AgAl5Te8 (space group P-42m); r2SCAN+rVV10; static permittivity that screens a point charge: 9.5
orthorhombic CaHfO3; derived from a search for surface states (r2SCAN) (remark: may differ on a face or cut of like energy); share of the crystal's semilocal gap that the face keeps: 69 %
BaBi12Pd4 (space group Im-3); r2SCAN+rVV10; volume: 29 Å³/atom
NiPtSi2 (space group P2_1/m); DFT (r2SCAN); volume: 14 Å³/atom
(0001) hcp Ag surface; DFT (r2SCAN); adsorption energy of H2O by r2SCAN: -0.23 eV; adsorption energy of NH3 by r2SCAN: -0.38 eV; adsorption energy of H2O less that of NH3 by r2SCAN: 0.15 eV
NaAlTe2 (space group Ibam); DFT (r2SCAN); magnetic moment: 0.0 μB/atom
In3S6Sc (space group R3), start: r²SCAN; GW (G₀W₀@r2SCAN); theoretical band gap: 2.5 eV
Ir17Mg36Tc (space group P4/mmm); DFT (r2SCAN); volume: 17 Å³/atom